Q: What does r2SCAN give for CsAuMgTe2 [Cmme] (-3% biaxial strain in the (010) plane)?
A: The atomic volume is 35.2 Å³ per atom.

Task: estimate the r2SCAN+rVV10 result for ordered Cd0.2Zn0.8O [R3m, no. 160] (biaxially strained by +2% in the (0001) plane).
Answer: atomic volume 12.7 Å³ per atom

Q: What does r2SCAN give for TiRh7 [Fm-3m, no. 225] (biaxially strained by +2% in the (001) plane)?
A: The atomic volume is 14.1 Å³ per atom.

Task: estimate the mBEEF result for BeCdO2 [I-42d, no. 122] (under 3 GPa pressure).
Answer: atomic volume 10.3 Å³ per atom